r2SCAN gives AlYLa$_2$O$_6$ in P2$_1$/c (remark: doubtful) a m$_e$* of 2.28 m₀.

vdW-DF-cx gives Zn$_3$STe$_2$ in Cc a m$_e$* of 0.11 m₀.

r2SCAN gives AlAgSeS in I2$_1$2$_1$2$_1$ a m$_e$* of 0.21 m₀.

PBEsol gives TaScCaBaO$_6$ in F$\bar{4}$3m a m$_e$* of 0.54 m₀.

r2SCAN predicts that SrPS$_4$ in P$\bar{1}$ (remark: doubtful) has a m$_e$* of 2.11 m₀.

r2SCAN predicts that SnPb$_2$S$_2$Te in P$\bar{3}$m1 (remark: doubtful) has a m$_e$* of 0.14 m₀.

r2SCAN+D3(BJ) gives a nanosheet of Ge$_3$AsP$_2$ in C2/m (layer count 1) (remark: doubtful) a m$_e$* of 0.26 m₀.

r2SCAN predicts that Mg$_6$STe$_4$Se in C2 (remark: doubtful) has a m$_e$* of 0.26 m₀.

WC predicts that CoAsP in P2$_1$/c (remark: doubtful) has a m$_e$* of 1.13 m₀.

r2SCAN+rVV10 gives K$_2$CsBr$_3$ in P$\bar{3}$m1 a m$_e$* of 0.39 m₀.

rVV10 gives a nanosheet of ZnSn$_2$O$_3$ in Pmn2$_1$ (2-layer-thick film) a m$_e$* of 0.55 m₀.

r2SCAN+rVV10 predicts that Co$_2$Ge$_3$O$_8$ in C2/m (remark: doubtful) has a m$_e$* of 1.51 m₀.

r2SCAN gives InScCs$_2$O$_4$ in P2/m a m$_e$* of 0.48 m₀.

r2SCAN gives In2ZrI6 in R-3 a m$_e$* of 1.48 m₀.

HSE12s predicts that SnBe$_2$GeP$_4$ in I$\bar{4}$ has a m$_e$* of 0.36 m₀.

PBEsol predicts that InAl3As3Sb in R3m has a m$_e$* of 0.06 m₀.